r2SCAN+rVV10 run on ZrRuF₈ (space group P1̄, #2), spin polarisation off finished: density = 4.38 g/cm³, cohesive energy = 4.87 eV/atom, states at Fermi level = 1.026 per eV per atom
DFT (r2SCAN) run on Ba₂HfIrO₆ (space group R3̄m, #166) finished: density = 8.76 g/cm³, energy above competing phases = -1 meV/atom, cohesive energy = 6.22 eV/atom